DFT results

1. Au5Pd (space group P4/mmm, No. 123): BLYP volume 19.0 Å³ per atom
2. Zr2Pt2Se5Te3 (space group Pm, No. 6), under uniaxial strain of -1.6% in the [100] direction: r²SCAN+rVV10 volume 25.0 Å³ per atom